ordered Hf₀.₆Zr₀.₄S₁.₈Se₀.₂ (No. 8), 2D sheet, thickness 1 layer / PBE0@PBE / VBM depth below vacuum: 7.11 eV
CdI2-type MgCl₂, 2D sheet, thickness 1 layer / DFT (LDA) / VBM depth below vacuum: 8.42 eV
InAl₂P₂As(11-20) (No. 156), 4.0 Å thick / HSE06@PBE / VBM depth below vacuum: 6.12 eV
ordered GeTe₀.₅Se₀.₅, 2D sheet / SCAN / VBM depth below vacuum: 4.48 eV
SnGeS2Se2 (Pm), sheet, 1 layer / r²SCAN+rVV10 (remark: doubtful) / VBM depth below vacuum: 6.09 eV
ordered MgSbSe₁.₅S₁.₅, 2D sheet / DFT-r2SCAN (remark: doubtful) / VBM depth below vacuum: 6.22 eV
α-SnO, 2D sheet, 2-layer stack / DFT (LDA) / VBM depth below vacuum: 4.77 eV; vs experiment: SnO (P4/nmm): ionisation energy = 4.65 eV (film, p-type, measured in air, photoelectron spectroscopy in air)
HfGeO₄(0 0 1) (No. 88), 7.8 Å thick / DFT-PBEsol / VBM depth below vacuum: 7.58 eV